Calculated properties

We ran r²SCAN+rVV10 on MoWHgSe4 (space group P21/m) and found that its density is 8.68 g/cm³, its energy above competing phases is 11 meV/atom and its cohesive energy is 4.26 eV/atom. We ran DFT (r2SCAN) on BeNiV6 (space group Pm-3) and found that its density is 6.31 g/cm³, its energy above competing phases is 28 meV/atom, its cohesive energy is 4.66 eV/atom and its states at Fermi level is 1.35 per eV per atom. We ran optB86b-vdW on LiB2C2 (space group P-3m1) and found that its density is 2.12 g/cm³, its energy above competing phases is 244 meV/atom and its states at Fermi level is 0.24 per eV per atom. When Ta2B (space group I4/m) is calculated with DFT (r2SCAN), the density is 15.20 g/cm³, the energy above competing phases is 24 meV/atom, the cohesive energy is 7.96 eV/atom and the states at Fermi level is 0.45 per eV per atom. Experimentally, Ta2B (tetragonal, I4/mcm) has a density of 15.21 g/cm³ (theoretical density from lattice). When Sb3Te2 (space group R-3m) is calculated with rev-vdW-DF2, the density is 6.53 g/cm³, the energy above competing phases is 34 meV/atom and the states at Fermi level is 0.62 per eV per atom. We ran DFT (r2SCAN) on Ti4CsGe2Si2Te4 (space group Cmm2) and found that its density is 5.22 g/cm³, its energy above competing phases is 31 meV/atom, its cohesive energy is 4.26 eV/atom and its states at Fermi level is 0.34 per eV per atom. We ran DFT (r2SCAN) on Al3Ni2Ge (space group Pnma) and found that its density is 5.09 g/cm³, its energy above competing phases is 92 meV/atom, its cohesive energy is 4.43 eV/atom and its states at Fermi level is 0.36 per eV per atom. We ran DFT (r2SCAN) on AuBe4Cu9Si4B2S20 (space group I-4) and found that its density is 4.04 g/cm³, its energy above competing phases is 44 meV/atom and its cohesive energy is 4.22 eV/atom.